Calculated properties

In the lab, Ni0.75Pt0.25 (alloy) shows a saturation moment per atom of 0.44 μB. Ni3Pt [Cmmm, orthorhombic] was studied in LAK, where its magnetic moment equals 0.70 μB per atom.